Calculated properties

According to DFT-PBEsol, SrZrP2O8 (space group #12) has a volume per atom of 13.9 Å3/atom.
According to DFT-r2SCAN, In4Sb3Bi (space group #215) has a wavenumber of the lowest-lying optical phonon at the Brillouin zone centre (negative if imaginary) of 33.71 1/cm.